Simulation summary

formula & space group & system & theory & lowest zone-center optical phonon frequency (negative if imaginary) [cm^-1] \\
\hline
C2 N1 Zr6 & No. 162 & - & HSE06 & 149.9 \\
In1 La1 Ni2 & No. 166 & - & SevenNet-l3i5 (machine-learned potential) & 78.68 \\
Y2SiSe & R-3m & - & PBEsol & 135.5 \\
Nb1 Ni2 Rh1 & No. 123 & - & PBEsol & 150.0 \\
F2 Xe1 & No. 139 & pressure: 8 GPa & r²SCAN+D3(BJ) & 198.7 \\
Co1 Ni4 Pd1 Pt2 Si4 & No. 38 & - & PET-OMat-S (machine-learned potential) & 82.11 \\
Co4Cu3Al & Cm & - & EAM (force field) & 88.11 \\
Gd3Si2 & P4/mbm & - & PBEsol & 72.31 \\
ordered Mg$_{0.4}$Hg$_{0.6}$S$_{0.8}$Se$_{0.2}$ & No. 44 & - & PET-OMAD-S (machine-learned potential) & 22.63 \\
ordered Ag$_3$Al$_{0.5}$In$_{1.5}$ & No. 8 & - & PET-OMAD-S (machine-learned potential) & 53.77 \\
Re3 Ta1 Ti1 & No. 42 & - & MACE-MPA-0 (machine-learned potential) & 44.90 \\
C1 Ge1 Sn6 & No. 160 & - & MACE-MPA-0 (machine-learned potential) & 20.51 \\
Ru13Sn3 & Pm-3m & - & PET-OMat-S (machine-learned potential) & -160.7 \\
Bi1 Cr2 Ir1 O8 & No. 65 & - & MACE-MPA-0 (machine-learned potential) & 106.5 \\
C2 Cr2 Hf3 N3 & No. 160 & - & MACE-MPA-0 (machine-learned potential) & 76.72 \\
Mg1 Se1 Te2 Zn2 & No. 156 & - & PBEsol & 37.41 \\
Hf2 Pt3 Ru3 & No. 47 & - & MACE-MPA-0 (machine-learned potential) & 82.50 \\
As1 C2 Pb1 V4 & No. 187 & - & PBEsol & 61.57 \\
ordered YAs$_{0.75}$P$_{0.25}$ & No. 221 & - & r2SCAN & 98.21 \\
C1 O2 & No. 136 & - & HSE06+D3 & 88.42 \\
Fe1 Ni4 Pd3 & No. 71 & - & PET-OMat-S (machine-learned potential) & 108.6 \\
LiNbCl6 & R-3 & - & SevenNet-l3i5 (machine-learned potential) & 55.17 \\
HfZr & P-6m2 & +3% biaxial strain in the (0001) plane & LDA & 79.83 \\
In5 Pd1 Y3 & No. 189 & - & MACE-MPA-0 (machine-learned potential) & 57.53 \\
Ag1 Mg6 Ni2 & No. 164 & - & MACE-MPA-0 (machine-learned potential) & 44.65 \\
Cd1 La2 O2 Pd1 Sb2 & No. 115 & - & MACE-MPA-0 (machine-learned potential) & 53.08 \\
Ag2ZnSnSTe3 & Cm & - & PET-MAD-S 1.6+D3(BJ) (machine-learned potential) & 36.53 \\
NbAs & I41md & - & PET-OMat-S (machine-learned potential) & 144.5 \\
Cd1 Ta2 & No. 69 & - & PET-MAD-S 1.6 (machine-learned potential) & 64.94 \\
Mg2CdZn2S5 & I-4m2 & - & PBEsol & 46.24 \\
C5H4Br2OS2 & C2/c & at 1 GPa & rVV10 & 44.51 \\
Au1 Ba4 Pd1 Sr6 & No. 47 & - & MACE-MPA-0 (machine-learned potential) & 14.79 \\